Crystal	Theory	Length of the first reactant's ruthenium–chlorine bond undergoing reaction [Å]	Ru-Cl Mayer BO (reacting bond, reactant 1)	Hirshfeld atomic charge on ruthenium in reactant 1 [e]
the gas-phase insertion RuCl2(CO)3 + SiH2 → Ru(SiH2Cl)Cl(CO)3	ωB97X-D3(BJ)	2.31	0.95	0.39